First-principles data

We ran r²SCAN+rVV10 on SbTaC2 (space group No. 160) and found that its hole effective mass (harmonic mean over directions) is 0.616 m_e.